Computed values

3C-carborundum in F-43m, Co replacing Si, minimum-energy configuration at every charge state by r²SCAN (remark: the spin is unsure; not checked against measurements) => lowest principal value of the elastic dipole (positive if it expands the crystal) (charge -1, Fermi level at the valence band top) 4.0 eV, middle principal value of the elastic dipole (positive if it expands the crystal) (charge -1, Fermi level at the valence band top) 4.0 eV, highest principal value of the elastic dipole (positive if it expands the crystal) (charge -1, Fermi level at the valence band top) 6.3 eV
amorphous InGaZnO4, Ga atom (bonded to 5 O; 3.38 Å from the defect) at an O vacancy holding two H (charge 0; as two H on metals; the missing O was bonded to 2 In and 1 Zn; nearest metals In at 2.0 Å, In at 2.4 Å, Zn at 3.2 Å, Ga at 3.3 Å and Ga at 3.6 Å) by r²SCAN (remark: not checked against measurements; a learned potential made the glass; with the core hole its sign may differ) => initial-state Ga 1s binding-energy shift (relative to its element's mean in the defect-free film) -0.24 eV, initial-state Ga 1s binding-energy shift (relative to the same atom without the defect) 0.01 eV
clean anatase TiO2(101) surface, ordered monolayer of the carboxylic acid C12H24O2 (R-COOH → RCOO* + H*, R = undecyl, H* on a surface anion) by BEEF-vdW on rev-vdW-DF2 geometries (remark: not checked against measurements; a small difference, which magnifies errors) => reaction energy per added molecule (on going from 2.58 to 3.45 per nm², negative if favourable) -1.7 eV, reaction energy per added molecule (on going from 3.45 to 5.17 per nm², negative if favourable) -0.9 eV
interstitial N at the coincidence interface of tetragonal MoSi2(110) with Ti-terminated TiN(111), most favorable segregation site, 1 solute per 0.71 nm², supercell with 4:9 surface cells, rotation angle 0.1°, in-plane strains in TiN of 0.9% and 0.6% by r²SCAN (remark: an idealized interface, with no sites tried inside the TiN) => shortest N-Si distance from the solute 1.75 Å, shortest N-Ti distance from the solute 1.97 Å, shortest N-Mo distance from the solute 2.18 Å, Bader charge of the N solute -1.98 e, Voronoi volume of the N solute 9.1 Å³
electron-attachment-induced NH2 loss from gas-phase TiCl2(NH2)2 giving TiCl2(NH2)⁻ by r2SCAN-D4//ωB97X-D3(BJ) (remark: not checked against measurements) => thermochemical threshold energy at 0 K 2.44 eV
aminated m-HfO2(001) (3.8 μ-NH2 and 3.8 μ-OH per nm²), butanethiol adsorbed, A = 1.06 nm² per cell by transition-state theory on optB88-vdW//r2SCAN+rVV10 (remark: not checked against measurements; the slab has a lower form) => Arrhenius activation energy of molecular desorption (250 °C) 0.76 eV, log10 of the rate constant of molecular desorption in s⁻¹ (150 °C) 8.7, log10 of the rate constant of molecular desorption in s⁻¹ (250 °C) 10.4, log10 of the rate constant of molecular desorption in s⁻¹ (350 °C) 11.6, log10 of the rate constant of molecular desorption in s⁻¹ (450 °C) 12.4
amorphous SiO2 film surface with an areal OH density of 4.1/nm², reaction [C4H11O2Si]* + Mo(CO)6 → [C4H11O2Si]Mo(CO)5* + CO at a full inhibitor layer of butyltrihydroxysilane (bound by Si(nBu)(OH)3 + H* → SiC4H11O2* + H2O; 2.8 per nm²), A = 1.45 nm² per cell by rev-vdW-DF2//r2SCAN+rVV10 (remark: not checked against measurements; one patch of a glass that a learned potential made; the slab has a lower form) => reaction energy (from the separated reactants to the adsorbed products) 0.49 eV
short-circuited metal-ferroelectric-metal capacitor of P4mm PbZr0.5Ti0.5O3(001) with NbO2-terminated SrNbO3(001) as the metal, 17 cation planes thick, ending in PbO, ordered alloy, cubic perovskite SrNbO3 strained to fit the film, abrupt single-domain model, planes counted from the interface that the polarization points away from by r2SCAN+rVV10 (remark: not checked against measurements) => density of states at the Fermi level in cation plane 7 0.0052 per eV per cation, density of states at the Fermi level in cation plane 8 0.14 per eV per cation, density of states at the Fermi level in cation plane 9 0.011 per eV per cation, density of states at the Fermi level in cation plane 10 0.23 per eV per cation, density of states at the Fermi level in cation plane 11 0.028 per eV per cation, density of states at the Fermi level in cation plane 12 0.41 per eV per cation
vacant O site near the boundary between non-crystalline Al2O3 and non-crystalline InGaZn4O7, at a depth of 0.7 Å in amorphous Al2O3 from interface 1, with 2 Al and 1 Zn nearest neighbors by r²SCAN (remark: one site in one model; one charge is only metastable; includes a wider rearrangement of the stack; not converged with the cell's size; a lower structure may be missing; the same calculation in HSE06 missed its lab check) => transition level above valence band of amorphous InGaZn4O7 (+2/+1) 2.95 eV, transition level above valence band of amorphous InGaZn4O7 (+2/0) 2.26 eV
layer of carbon (2.8 atoms/nm²) sandwiched between two (110) surfaces of C11b-type MoSi2, bottom-up layer sequence, 0° between close-packed rows by RPBE (remark: the same calculation in r2SCAN missed its lab check; an idealized interface) => work of separation (at the weakest cut) 2.82 J/m²
the aqueous cleavage of the Si-N bond of Si(OH)3-NH2 (a cluster model of silicon nitride) by water, 6 further explicit waters, in pure water, an alternative to the lowest path found, associative path by ωB97M-V/SMD//B3LYP-D4 (remark: this method missed its lab check; ωB97M-V's Si-N barriers are far below those from measured etch rates) => Gibbs energy barrier at 25 °C (largest rise from the reactants or any minimum reached first) 53.4 kJ/mol
gas-phase ion-pair formation e⁻ + WO2(NEtMe)2 → WO2(NEtMe)⁻ + NEtMe⁺ (rearranged) + e⁻ by ωB97M-V//ωB97X-D3(BJ) (remark: not checked against measurements) => thermochemical threshold energy at 0 K 7.18 eV
substitutional N at the O site in a-InGaZnO with In:Ga:Zn = 2:1:3, at an O site originally bonded to In at 2.05 Å, Zn at 2.16 Å, In at 2.28 Å, In at 2.29 Å, Fermi level at the conduction band minimum, against ½N2 and ½O2 by HSE06 (relaxed in HSE06) (remark: a learned potential made the glass; not checked against measurements, and a related check on crystals missed; one site in one model) => formation energy (charge +1) 5.16 eV, formation energy (charge 0) 4.80 eV, formation energy (charge -1) 4.12 eV
tetragonal (P4mm) BaTiO3(001) sandwiched between short-circuited Pt(001) electrodes, ferroelectric thickness 17 cation layers, TiO2 terminal planes, -1% strain along both in-plane axes, fcc platinum contacts strained to match the film, ideally abrupt interfaces, one domain by RPBE on r2SCAN+rVV10 geometries (remark: the same calculation in r2SCAN+rVV10 missed its lab check; sensitive to the k-mesh; carriers spilled into the film in r2SCAN+rVV10, so barriers and fields reflect a pinned band edge, not the interface; includes any change in the interface's bonding) => change in the electron barrier on polarization switching (pointing away from the electrode minus toward it) 0.68 eV
gas-phase reaction [Sc(SiMe3)3]2 → 2 Sc(SiMe3)3 by a collision-limit estimate on r2SCAN-D4//PBE0-D3(BJ) (remark: not checked against measurements) => log10 of an upper bound on the high-pressure rate constant in s⁻¹ (200 °C) -15.9, log10 of an upper bound on the high-pressure rate constant in s⁻¹ (300 °C) -9.3, log10 of an upper bound on the high-pressure rate constant in s⁻¹ (400 °C) -4.7
Cr(CO)6 adsorbed on bare Cu(111), coverage 1.14 per nm², intact by r2SCAN+rVV10 (remark: at best metastable, as a reacted form is lower in r2SCAN+rVV10) => deformation energy of the surface 0.00 eV, deformation energy of the adsorbate 0.01 eV, interaction energy of the deformed adsorbate and surface -0.45 eV, nonlocal dispersion term of the adsorption energy -0.39 eV
the gas-phase dissociation Ru(CO) → Ru + CO by r2SCAN-D4//ωB97X-D3(BJ) (remark: not checked against measurements; an atom's spin-orbit lowering may be too small) => bond dissociation energy at 0 K 2.42 eV
Si(OH)3–OGa(OH)2(H2O) in an aqueous environment, reactant, before attack at the bond written as a dash by B3LYP-D4/C-PCM => Si-O distance (bond to the leaving group) 1.601 Å
gas-phase abstraction Ru(EtCp)(dmpd) + OH → Ru(CH3C(CH2)CHC(CH2)CH2)(EtCp) + H2O, dmpd: 2,4-dimethylpentadienyl by ωB97M-V//ωB97X-D3(BJ) (remark: this method missed its lab check on transition metals' reaction enthalpies) => reaction enthalpy at 298 K -93.2 kJ/mol, Gibbs energy of reaction at 100 °C and 1 bar -98.4 kJ/mol, Gibbs energy of reaction at 200 °C and 1 bar -99.3 kJ/mol, Gibbs energy of reaction at 300 °C and 1 bar -100.1 kJ/mol, Gibbs energy of reaction at 400 °C and 1 bar -100.8 kJ/mol
Ge substitutional at the Ga site of freestanding single-layer GaS by dielectric-dependent range-separated hybrid r2SCAN => most stable charge with Fermi level in mid gap 1 e, highest stable charge 1 e, lowest stable charge -1 e
In single atom + V_Te(top) in free-standing 1H-MoTe2 monolayer by r2SCAN+rVV10 (remark: not checked against measurements; assumes that the spin changes freely) => barrier to pass through the sheet from where it lands (from above) 3.70 eV, barrier to pass through the sheet from where it lands (from below) 2.64 eV
scission of the Si-N bond of Si(NHSiH3)2F-NHSiH3 (a Si3N4 model cluster) by NH2O⁻ in aqueous solution, microsolvated by 3 extra waters, 1 mol/L etchant, associative route by LC-ωPBE-D3(BJ)/SMD//B3LYP-D4 (remark: this method missed its lab check; the vibrations don't confirm a saddle) => Gibbs energy of the first transition state relative to the separated reactants (Si-O forms, 25 °C) 32.3 kJ/mol
superlattice built from repeated rutile TiO2/HfO2 (110) bilayers, 3 and 1 cation planes in turn, stress-free, space group Pm, the ideal rutile cell's axes a ≤ b, single domain at 0 K and fixed strain by GGA-PBEsol (remark: the same calculation in r2SCAN+rVV10 missed its lab check; the rutile cell can't hold a distortion that may lower it; the cell is polar, so this may be a frozen ferroelectric's response; undoped rutile TiO2 comes out much too soft) => lowest principal static permittivity 25.9, middle principal static permittivity 91.5, highest principal static permittivity 198
polar Pca2₁ phase of ZrO2 with 6.25 cat.% Ni and compensating vacancies on 3.12% of O sites, stress-free, one Zr30Ni2O62 SQS, monodomain, 1 = long axis, 3 = polarization direction with fluorite as the nonpolar reference by GGA-PBEsol (remark: not checked against measurements) => piezoelectric constant e33 -0.91 C/m², piezoelectric constant e31 -0.58 C/m², piezoelectric constant e32 -1.30 C/m², piezoelectric constant e15 -0.04 C/m², piezoelectric constant e24 0.81 C/m²
disilicon dinitride oxide (Si2N2O) in Cmc21, Sn replacing Si, q = 0 by r²SCAN (remark: such values missed their lab check) => initial-state O 1s binding-energy shift from the perfect crystal (one atom 1.9 Å from the defect's centre) -0.05 eV, initial-state N 1s binding-energy shift from the perfect crystal (mean over 3 atoms 2.0 Å from the defect's centre) 0.04 eV, initial-state N 1s binding-energy shift from the perfect crystal (mean over 2 atoms 3.2 Å from the defect's centre) 0.15 eV, initial-state O 1s binding-energy shift from the perfect crystal (one atom 3.3 Å from the defect's centre) 0.09 eV, initial-state N 1s binding-energy shift from the perfect crystal (one atom 3.6 Å from the defect's centre) 0.08 eV, initial-state N 1s binding-energy shift from the perfect crystal (one atom 4.5 Å from the defect's centre) -0.09 eV
amorphous oxide with a metal composition of In:Ga:Zn = 3:1:1, O atom (bonded to 2 In and 1 Zn at 1.97 to 2.26 Å), sample 2, generated by quenching, no defect introduced by HSE06 on r2SCAN geometries (remark: such values missed their lab check; a learned potential made the glass) => quadrupole coupling C_Q of ¹⁷O 3.73 MHz
bare W(110), reaction MoO2Cl2 → MoOCl2* + O* at a full inhibitor layer of butanal (bound by butanal → C4H7O* + ½ H2; 4.0 per nm²), 1.48 nm² cell by rev-vdW-DF2//r2SCAN+rVV10 (remark: not checked against measurements; the inhibitors move aside, over an unknown barrier) => transition-state energy (relative to the separated reactants) -1.29 eV, shift of the transition-state energy by the inhibitor (inhibited less uninhibited surface, each at its best site) 3.08 eV, reaction energy (from the separated reactants to the adsorbed products) -1.74 eV
gaseous PtHMe3, name: hydridotrimethylplatinum by ωB97M-V without VV10//ωB97X-D3(BJ) => dipole moment 0.54 D
Si(100) 2×1 with both atoms of every dimer bearing one H, etch step (*Si)2(*SiH)SiH + F2(g) → (*Si)2(*SiH)SiF + HF(g) (F2 replacing H), surface area of 1.18 nm² per cell by ωB97M-V//r2SCAN+rVV10 (remark: r2SCAN+rVV10 missed its lab check on barriers; a lower path may exist; no saddle was found) => overall barrier (largest rise from any state to a later one, desorption included) 0.38 eV
Rh-on-Rh(211) thermal ALD with a cyclopentadienyl(butadiene)rhodium dose ahead of each HCOOH dose, doses: 10 Pa for 2 s then 100 Pa for 10 s, with 5 s purges by a mean-field microkinetic model on optB88-vdW//rev-vdW-DF2 (worse than guessing on published processes) (remark: this model missed its lab check; every site acts as a step edge in the model; the precursor already loosens a ligand as it lands; the model has no sink for the precursor's carbon, so any that stays limits growth) => lowest temperature of the ALD window (scanned from 50 to 400 °C) 375 °C
amorphous In-Ga-Zn oxide (In:Ga:Zn = 1:2:1), H atom (neighbours Ga at 1.55 Å (which has 3 O); nearest O at 2.51 and 2.59 Å) at an O vacancy holding one H (charge -1; as H on metal; the missing O was bonded to 3 Ga; nearest metals In at 1.6 Å, Zn at 1.7 Å, In at 2.6 Å, Ga at 2.7 Å and Zn at 3.9 Å) by HSE06 on r2SCAN geometries (remark: such values missed their lab check, which had only other elements; a learned potential made the glass; metals trap two of the electrons, and in HSE06 such forms are almost never as stable as charge +1) => quadrupole coupling C_Q of ²H 0.080 MHz, field-gradient asymmetry η 0.02
first transition state in the aqueous cleavage of the Si-N bond of SiH2(NH2)-NHSiH3 (a cluster model of hydrogen-rich nitride or polysilazane) by OH⁻, 3 further explicit waters, etchant at 1 mol/L, associative path; at this point: Si-O forms and H transfer by ωB97M-V/SMD//B3LYP-D4 => Si-N Wiberg bond order (bond to the leaving group) 0.79, intrinsic atomic orbital charge on the central Si 1.23 e, intrinsic atomic orbital charge on the leaving N -1.18 e, Si-O Wiberg bond order (forming bond) 0.18